Within r²SCAN, ZrPtSi3 in P2/m is found to have a permittivity at 633 nm (ε1) of 5.9 and a permittivity at 633 nm (ε2) of 21.
Ca4Ag3Bi8 intermetallic in No. 115 was studied in r2SCAN+rVV10, where its permittivity at 633 nm (ε1) equals -10 and its permittivity at 633 nm (ε2) equals 7.5.
Within r²SCAN, Ca3Cu4 intermetallic in No. 63 is found to have a permittivity at 633 nm (ε1) of -11 and a permittivity at 633 nm (ε2) of 9.6.
Within r²SCAN, SrPt4B (strontium platinum boride) in No. 191 is found to have a permittivity at 633 nm (ε1) of -2.0 and a permittivity at 633 nm (ε2) of 21.
Within r²SCAN, Zn16Al13 intermetallic in No. 217 is found to have a permittivity at 633 nm (ε1) of -52 and a permittivity at 633 nm (ε2) of 29.
ScV4Mn5 intermetallic in No. 123 was studied in r²SCAN, where its permittivity at 633 nm (ε1) equals 3.7 and its permittivity at 633 nm (ε2) equals 17.
CaNiAs (calcium nickel arsenide) in No. 187 was studied in r²SCAN, where its permittivity at 633 nm (ε1) equals -2.0 and its permittivity at 633 nm (ε2) equals 7.3.
Within r²SCAN, CsCl-type CdTm is found to have a permittivity at 633 nm (ε1) of -0.81 and a permittivity at 633 nm (ε2) of 17.
Within r²SCAN, PdIn intermetallic in No. 12 is found to have a permittivity at 633 nm (ε1) of -7.3 and a permittivity at 633 nm (ε2) of 11.
Sr3Cu2Al7 intermetallic in No. 166 was studied in r²SCAN, where its permittivity at 633 nm (ε1) equals -6.9 and its permittivity at 633 nm (ε2) equals 21.
MoRh2Al8 intermetallic in No. 71 was studied in r²SCAN, where its permittivity at 633 nm (ε1) equals 12 and its permittivity at 633 nm (ε2) equals 14.
Sr2NiCuGa2 intermetallic in No. 72 was studied in r²SCAN, where its permittivity at 633 nm (ε1) equals -4.8 and its permittivity at 633 nm (ε2) equals 12.
LaMgAg intermetallic in No. 187 was studied in r²SCAN, where its permittivity at 633 nm (ε1) equals -14 and its permittivity at 633 nm (ε2) equals 12.
Within r²SCAN, NdCuAl3 in I4mm is found to have a permittivity at 633 nm (ε1) of 2.3 and a permittivity at 633 nm (ε2) of 27.
Within r²SCAN, low-temperature covellite (CuS) is found to have a permittivity at 633 nm (ε1) of 4.6 and a permittivity at 633 nm (ε2) of 1.5.
Within r²SCAN, V5Co intermetallic in No. 65 is found to have a permittivity at 633 nm (ε1) of -3.8 and a permittivity at 633 nm (ε2) of 29.
ordered Sr0.5Ca0.5Ni4Sn2 in No. 97 was studied in r²SCAN, where its permittivity at 633 nm (ε1) equals -1.2 and its permittivity at 633 nm (ε2) equals 9.3.
Within r²SCAN, Sc6Mg7 in R-3m is found to have a permittivity at 633 nm (ε1) of -5.1 and a permittivity at 633 nm (ε2) of 11.
ScMg2Sb (scandium magnesium antimonide) in No. 123 was studied in r²SCAN, where its permittivity at 633 nm (ε1) equals 5.6 and its permittivity at 633 nm (ε2) equals 13.
HfZn2Ge (hafnium zinc germanide) in No. 123 was studied in r²SCAN, where its permittivity at 633 nm (ε1) equals 4.3 and its permittivity at 633 nm (ε2) equals 21.
Ba2TaNb4O9 in P4/mmm was studied in r²SCAN, where its permittivity at 633 nm (ε1) equals 4.1 and its permittivity at 633 nm (ε2) equals 7.7.
La2MgNi4Sn3 intermetallic in No. 115 was studied in r²SCAN, where its permittivity at 633 nm (ε1) equals -2.2 and its permittivity at 633 nm (ε2) equals 13.
Within r2SCAN+rVV10, Cu2SbSe3 in No. 12 is found to have a permittivity at 633 nm (ε1) of 12 and a permittivity at 633 nm (ε2) of 6.5.
Within r²SCAN, Zr4PdC2 (zirconium palladium carbide) in No. 63 is found to have a permittivity at 633 nm (ε1) of 0.96 and a permittivity at 633 nm (ε2) of 13.